Calculated properties

| compound | system | theory | remark | result |
|---|---|---|---|---|
| decomposition of surface-bound CH3C(CH)CH2 to surface-bound CH3C(CH)CH and hydrogen adatom on Mo(110) | - | optB88-vdW//rev-vdW-DF2 | not checked against measurements | ΔE of reaction with adsorbates at infinite separation -0.43 eV |
| Mo-terminated A15 Mo3Al(111) with a flat, clean surface | 1×1 surface unit cell | r²SCAN | - | first-to-second-layer spacing relaxation, Δd12 (contraction negative) -32.5 % |
| Zr(NEtMe)4 adsorbed on hydroxylated anatase TiO2(001), with 4.7 terminal OH per nm² | coverage 0.39 per nm², reacted: ZrC12H34N4 (with H2 from the surface, on O) | rev-vdW-DF2//r²SCAN+rVV10 | not checked against measurements; the real surface's reconstruction is left out; other products may be lower | energy change on reactive adsorption of the gas-phase molecule (negative if exothermic) -2.97 eV |
| the gas-phase dissociation ZnMe(OEt)⁻ → ZnMe + OEt⁻ | - | ωB97M-V//ωB97X-D3(BJ) | not checked against measurements; the ion is at best metastable | 0 K dissociation energy 1.95 eV |